First-principles data

## CoCrS2Br2, 2D slab
GGA-PBEsol results
total magnetic moment per atom: 0.5 Bohr magnetons per atom

## YSc2InN4 (space group R3m)
r²SCAN results
calculated smallest valence-to-conduction band gap at the same k-point: 1.974 eV